First-principles data

## rutile tin dioxide, Pt_Sn center, charge +1, spin 1/2, about D2h symmetry, nucleus: Sn with 6 O at 2.06 to 2.11 Å, 3.73 Å from the atom with the most spin, mean of 4 alike
PBEsol on HSE06 geometries results
remark: the isotropic part lacks core polarization
isotropic ¹¹⁹Sn hyperfine coupling constant A_iso: 15.1 MHz
anisotropic ¹¹⁹Sn hyperfine coupling constant b (A∥ = a + 2b): -0.20 MHz

## monoclinic hafnium oxide in P21/c, no. 14, Sn_Hf–N_O pair, charge +2, spin 1/2, on the O site with 3 Hf at a mean 2.08 Å, about C1 symmetry, nucleus: Sn with 6 O at 2.01 to 2.21 Å, part of the defect, 3.15 Å from the atom with the most spin
DD-PBE0 on HSE06 geometries results
remark: the isotropic part lacks core polarization
isotropic ¹¹⁹Sn hyperfine coupling constant A_iso: -0.73 MHz
anisotropic ¹¹⁹Sn hyperfine coupling constant b (A∥ = a + 2b): -0.86 MHz